Calculated properties

compound & symmetry & system & functional & result \\
\hline
LaTiP2 & R-3m & - & PBEsol & DOS near EF (about ±0.2 eV) 0.541 states/eV per atom; Fermi-surface average of vF 4.223 10⁵ m/s \\
Ta5W & P-3m1 & at a pressure of 8 GPa & rev-vdW-DF2 & DOS near EF (about ±0.2 eV) 1.094 states/eV per atom \\
Sc3HfSn2C2 & P3m1 & - & LDA & DOS near EF (about ±0.2 eV) 0.337 states/eV per atom \\
Y3PdAl5 & P-62m & - & LDA & DOS near EF (about ±0.2 eV) 0.318 states/eV per atom \\